We ran SevenNet-l3i5+D3(BJ) (machine-learned potential) on monoclinic AuClCsI₂Rb₃ (space group Pm) and found that its speed of sound (shear waves, polycrystal) is 1.096 km/s and its Debye characteristic temperature from elastic data is 103.0 K.
When tetragonal ordered In₀.₈Al₀.₂P (space group I4̄m2) is calculated with PBEsol, the speed of sound (shear waves, polycrystal) is 2.802 km/s and the Debye characteristic temperature from elastic data is 321.3 K.